DFT results

Crystal & System & Theory & Remark & Shortest O–Cu bond length [angstrom] & max. O-Cu bond distance [angstrom] & Surface–adsorbate O–C bond length [angstrom] \\
\hline
bare Cu2O(111) & surface O atom (bonded to 3 Cu, and to C of the adsorbate; 0.2 Å below the adsorbate-free surface's top heavy atom) beside intact adsorbed hexafluoroacetylacetone (enol), coverage 0.81 per nm² & r2SCAN+rVV10 & another termination may be more stable; the surface is metastable, as it has a lower form; includes a rearrangement of the slab; at best metastable, as a reacted form is lower & 1.87 & 1.95 & 1.49 \\